Computed values

4H-SiC [#186], complex of a carbon-on-silicon antisite and chlorine substituting for carbon, on the hexagonal site of C and the quasi-cubic site of Si, net spin 0 μB at charge +3 and 1 μB at charge +2, in a metastable form at charge +2; DD-r2SCAN (remark: such values missed their lab check); lattice relaxation energy in charge state +3, starting from the relaxed structure of charge state +2 0.41 eV; dimensionless Huang–Rhys coupling constant S for the defect relaxing in charge state +3 from its charge +2 geometry 4.9; ħω_eff, charge state q = +3, along the +3/+2 configuration coordinate 77 meV; lattice relaxation energy in charge state +2, starting from the relaxed structure of charge state +3 0.38 eV; dimensionless Huang–Rhys coupling constant S for the defect relaxing in charge state +2 from its charge +3 geometry 4.7; ħω_eff, charge state q = +2, along the +3/+2 configuration coordinate 73 meV
HfO₂ [#29], strontium substituting for hafnium, net spin 2 μB at charge +2 and 1 μB at charge +1, in a metastable form at charge +1; HISS (remark: the same atoms are lower as another defect; such values missed their lab check); lattice relaxation energy in charge state +2, starting from the relaxed structure of charge state +1 1.39 eV; dimensionless Huang–Rhys coupling constant S for the defect relaxing in charge state +2 from its charge +1 geometry 49; ħω_eff, charge state q = +2, along the +2/+1 configuration coordinate 24 meV; lattice relaxation energy in charge state +1, starting from the relaxed structure of charge state +2 1.50 eV; dimensionless Huang–Rhys coupling constant S for the defect relaxing in charge state +1 from its charge +2 geometry 51; ħω_eff, charge state q = +1, along the +2/+1 configuration coordinate 26 meV